Calculated properties

crystal	space group	system	functional	remark	result
Cr2Se2ClI	Pmm2	ε_biax = +1% in the (001) plane	r2SCAN+rVV10	-	longest I–neighbour distance in the first coordination sphere 2.692 angstrom; out-of-plane strain normal to (001) -1.053 %
C3H9ISn	P21/m	under an applied pressure of 3 GPa	r2SCAN+D3(BJ)	doubtful	longest I–neighbour distance in the first coordination sphere 3.150 angstrom
K2TiBr4I2	C2/m	at 6 GPa	hybrid DFT (HSE06)	-	longest I–neighbour distance in the first coordination sphere 2.693 angstrom; ΔV/V -23.54 %